{"formula": "ordered ScP₀.₅As₀.₅", "sg": "R3̄m", "case": "neutral lithium interstitial defect, 28-atom simulation cell", "xc": "HISS", "electronic DOS in a window of about ±0.4 eV centered on the Fermi energy [states/eV per atom]": 0.102}